First-principles data

We ran DD-PBE0 on anatase TiO2 (I41/amd) (+1.5% uniaxial strain along [100]) and found that its theoretical band gap E_g is 3.53 eV. In the lab, unstrained TiO2 (anatase, I41/amd) shows a band gap of 3.2 eV (bulk).
When Pb2HfTiO6 (No. 44) is calculated with SevenNet-l3i5+D3(BJ) (machine-learned potential), the lowest ω_opt(Γ) (< 0 if imaginary) is 23.20 cm⁻¹.
When RbTaF6 (No. 225) is calculated with vdW-DF-C09 (remark: without LO-TO splitting), the highest optical phonon frequency at Γ is 701 cm⁻¹.
We ran HSEsol on Be2ZnCdS4 (No. 7) and found that its atomic volume is 17.5 Å3/atom.